Calculated properties

Formula; System; Theory; Remark; Bader charge of O (ground state) [e]; Bader charge of O (with the core hole, counting its charge) [e]
bare m-ZrO2(-111) surface; "surface O atom (bonded to 2 Zr, and to Si of the adsorbate; 0.1 Å above the adsorbate-free surface's top heavy atom) beside reacted SiH2Cl2 (split into ClH2Si (on O and Zr) and Cl (on Zr)), coverage 0.75 per nm²"; r²SCAN on r²SCAN+rVV10 geometries; other products may be lower; -1.52; -0.90